Calculated properties

MoP (P6̄m2, hexagonal), +3.6% shear strain between [11-20] and [0001]
functional: PET-OMAD-S (machine-learned potential)
energy relative to the unstrained cell: 9.130 meV/atom
shear stress: 5.829 GPa

BaTiP₂S₈ (P3̄, trigonal), +1.5% biaxial strain in the (0001) plane
functional: PET-OMat-S+D3(BJ) (machine-learned potential)
energy relative to the unstrained cell: 2.599 meV/atom
mean in-plane stress, positive in tension: 1.331 GPa

BaCu₂GeSe₄ (I222, orthorhombic), +0.75% biaxial strain in the (001) plane
functional: rev-vdW-DF2
energy relative to the unstrained cell: 0.596 meV/atom
mean in-plane stress, positive in tension: 0.483 GPa

Rb2CdF2I2 (I4/mmm), -1.5% biaxial strain in the (001) plane
functional: SOGGA
energy relative to the unstrained cell: 3.018 meV/atom
mean in-plane stress, positive in tension: -1.072 GPa